Calculated properties

| formula | symmetry | system | theory | calculated electronic band gap [eV] |
|---|---|---|---|---|
| NbSiC2 | R3m | (11-20) surface, 9.6 Å film | optB88-vdW | 0.0 |
| LaSi2TaO8 | No. 119 | (100) face, 3.4 Å film | HSE06@PBE | 3.8 |